Y/P co-doped tetragonal Hf$_{0.5}$Zr$_{0.5}$O$_2$ (P42/nmc) with 3.12% Y and 3.12% P on the cation sites, no applied stress, one SQS realization with cell contents Hf$_{15}$Zr$_{15}$YPO$_{64}$; r²SCAN+rVV10; Q$_{Bader}$(Y), mean 2.26 e; Q$_{Bader}$(Hf), mean 2.74 e; Q$_{Bader}$(Zr), mean 2.70 e; Q$_{Bader}$(P), mean 3.86 e; Q$_{Bader}$(O), mean -1.37 e